* rock-salt MgO with 4 Be for Mg in 16 formula units, one quasi-random cell, (111) film clamped to the lattice of VN, space group P1, pseudocubic axes a ≤ b ≤ c, single domain at 0 K and fixed strain: DFT-LDA (remark: the same calculation in r2SCAN+rVV10 missed its lab check; for one orientation of the dopants; r2SCAN+rVV10 misses the rise in permittivity seen in real (Be,Mg)O films) directionally averaged static relative permittivity ε_r 9.84, static relative permittivity along the film normal 10.4, static dielectric constant along a 10.0, b-axis static k value 9.43, ε_c(0) 10.1
* amorphous HfO₂ with 6.7 OH/nm², reaction MoCl5 → MoCl4* + Cl* at a full inhibitor layer of (dimethylamino)trimethylsilane (bound by SiMe3(NMe2) + H* → SiC3H9* + C2H7N; 2.5 per nm²), simulation cell cross-section 1.19 nm²: HSE06-D3(BJ)//r²SCAN+rVV10 (remark: not checked against measurements; one patch of a glass that a learned potential made) apparent activation energy relative to the separated reactants 0.08 eV, activation barrier relative to the adsorbed state 1.02 eV, TS energy on the inhibited surface relative to that on the uninhibited surface, each at its best site 2.98 eV, final-state energy with products adsorbed, relative to reactants at infinite separation -0.11 eV
* S substituting for Al at the Σ5 (310)[001] symmetric tilt grain boundary in L12 Al3Sc, 1.89 solute atoms per nm²: PBEsol + Landauer transport (remark: the same calculation in r2SCAN missed its lab check on pure metals' clean boundaries; may not be converged) added area-specific resistance vs. the undoped boundary 0.47 fΩ m², area-normalized resistance 2.23 fΩ m², mean electron reflectance 56.4 %, Landauer conductance divided by cross-sectional area 0.2532 ×10¹⁵ S/m²
* Ti_Zr in the TiN(001)–m-ZrO₂(010)–TiN(001) capacitor stack with 5.5 surplus O per nm², distance to the outermost electrode plane 10.7 Å, interface 1, in ZrO₂ (monoclinic), coordination 7 O, sheet density 9.2×10¹³ cm⁻²: LAK (remark: one site in one model) charge state q(E_F = E_F,electrode) 0.00 e, Bader charge transfer from defect to electrode, in electrons gained by the electrode -0.01, Q_Bader(Ti) 2.40 e
* single Mo adatom on Co(0001) with Zn in a quarter of its top layer: transition-state theory on RPBE (remark: not checked against measurements; the added element's arrangement is assumed; the prefactor is assumed, and may be tenfold off) site-exchange rate per path with a top-layer atom, 25 °C 5.6e-11 s⁻¹, site-exchange rate per path with a top-layer atom, 100 °C 2.7e-06 s⁻¹, site-exchange rate per path with a top-layer atom, 250 °C 0.61 s⁻¹, site-exchange rate per path with a top-layer atom, 400 °C 560 s⁻¹
* 4H-SiC, substitutional F impurity at the C site complexed with a substitutional N impurity at the C site (F_C–N_C), 4H polytype, charge -1, spin 1/2, on the hexagonal site of C and the quasi-cubic site of C, about C1 symmetry, nucleus: Si with 3 C at 1.88 to 1.96 Å and 1 F at 2.01 Å, with the most spin: r²SCAN on HSE06 geometries site spin magnetisation (Voronoi-cell integration) 0.248 electrons
* α-quartz SiO2(0001) with 9.7 geminal silanols per nm², etch step (*O)2Si(OH)2 + HF(g) → (*O)SiF(OH)2 + *OH (HF breaking the Si-O back bond, with a neighbouring group of the surface as the proton's relay), 1.44 nm² cell: ωB97M-V//r²SCAN+rVV10 (remark: r2SCAN+rVV10 missed its lab check on barriers; a higher saddle may lie on the way) E_a from the adsorbed state 1.83 eV, E_TS relative to the separated reactants 1.37 eV, reverse barrier 0.86 eV
* oxygen vacancy (V_O) in amorphous indium zinc oxide with In:Zn = 1:3, number of atoms: 153, sample index: 3, Fermi level: CBM, reference: ½O₂: HSE06 hybrid DFT (remark: a learned potential made the glass; not checked against measurements) minimum formation energy among the sites for charge +2 1.64 eV, minimum formation energy among the sites for charge 0 2.57 eV
* interstitial molecular O₂ in low-density amorphous InGaZnO₄ (ρ = 4.75 g/cm³), adjacent to a void, where the charge 0 state is a triplet O₂ molecule with no metal bound to either O: r2SCAN meta-GGA (remark: a learned potential made the glass; not checked against measurements, and a related check on crystals missed; one site in one model) E_CBM - E(0/−) 0.03 eV
* S at the Σ3 (112) coherent twin (symmetric tilt about [11̄0]) in bcc Mo, solute coverage of 1.37 nm⁻²: RPBE (remark: the same calculation in r2SCAN missed its lab check) strongest-binding-site segregation energy, relative to the most stable site in bulk Mo (negative if bound) -0.54 eV
* reaction Ni(acac)2(g) + Si2H6(g) → NiSi2(s) + 3 C2H2(g) + 4 CO(g) + 7 H2(g), acac: acetylacetonate: optB88-vdW//rev-vdW-DF2 (remark: this method missed its lab check, putting depositions too far uphill) E_elec(products) − E_elec(reactants) 11.78 eV, free energy of reaction, ΔG_r, at 200 °C and a partial pressure of 1 bar for each gas 2.32 eV, free energy of reaction, ΔG_r, at 300 °C and a partial pressure of 1 bar for each gas 0.66 eV, free energy of reaction, ΔG_r, at 400 °C and a partial pressure of 1 bar for each gas -1.00 eV
* N vacancy close to the Si₃N₄/Al₀.₂₅Ga₀.₇₅N interface for the two polar orientations of Al₀.₂₅Ga₀.₇₅N, 3.4 Å into the amorphous Si3N4 from interface 1, the metal face, (0001), of Al0.25Ga0.75N against Si3N4, at a site bonded to 3 Si: HSE06 hybrid DFT (remark: one site in one model; includes a wider rearrangement of the stack; this method missed its lab check) defect effective U parameter centered on charge state 0 0.07 eV
* Ir(111) with adsorbed CH₂CF₂: detailed balance with unit sticking on RPBE//rev-vdW-DF2 (remark: the same calculation in rev-vdW-DF2 missed its lab check on binding energies) log₁₀ of the desorption rate coefficient in s⁻¹ at 200 °C 11.9, log₁₀ of the desorption rate coefficient in s⁻¹ at 300 °C 12.8, log₁₀ of the desorption rate coefficient in s⁻¹ at 400 °C 13.4
* amorphous Si3N4 with 4.3 NH2 and 4.3 NH per nm², trichloro(cyclopentadienyl)hafnium adsorbed on a full inhibitor layer of acetylacetone (enol) (bound by Hacac + NH2* → C5H7O2* + NH3; 3.4 per nm²), less one molecule per cell,, 1.16 nm² cell, gas at 10 Pa: transition-state theory on rev-vdW-DF2//r²SCAN+rVV10 (remark: not checked against measurements; one patch of a glass that a learned potential made; the slab has a lower form; with estimated vibrations) log10 θ_mol,eq (fractional, non-reactive) at 250 °C -8.0
* clean Si(001)-2×1, band of the Si-H stretch of SiH bonded to two Cl and Si (one mode per cell) at the reacting site after the step SiH2Cl2(g) → SiHCl2* + H* (at the two atoms of one dimer (bare Si and bare Si)), 2.4 nm² cell: rev-vdW-DF2 (remark: not checked against measurements; the product may have lower forms) infrared intensity I_⊥ (per cell, field perpendicular to the surface plane) 0.1 km/mol
* CH₂NH(a) → CHNH(a) + H(a) on the Si-terminated (111) face of CoSi₂: optB88-vdW//rev-vdW-DF2 (remark: the same calculation in rev-vdW-DF2 missed its lab check) E_a from the adsorbed reactant 1.03 eV, energy of the activated complex relative to the reactant in the gas phase -0.55 eV